DFT results

Al3AgMg2 (space group R-3m, no. 166) by r2SCAN → volume 18 Å³/atom
Ce2LiKSe4 (space group Cmcm, no. 63) by HSE06 → calculated minimum direct band gap 2.53 eV
ZrAg2SeS2 (space group C2/m, no. 12) by r2SCAN → electron effective mass 1.80 m₀
GaAgAu2 (space group P4/mmm, no. 123) by r2SCAN → density of states at the Fermi energy 0.30 per eV per atom